Calculated properties

| formula | space group | case | method | result |
|---|---|---|---|---|
| D03 Fe$_{3}$Ga | No. 225 | Mg$_{Ga}$, 1 in 8 | r2SCAN meta-GGA | DOS within ~0.4 eV of E$_{F}$ 0.734 states/eV per atom; spin polarization near the Fermi level -54.57 %; net spin magnetisation per cell 61.74 μB; largest atomic spin magnetic moment 2.776 μB |
| Pt$_{2}$AgIrCu$_{4}$Al$_{12}$ | No. 8 | - | BEEF-vdW | DOS within ~0.4 eV of E$_{F}$ 0.203 states/eV per atom |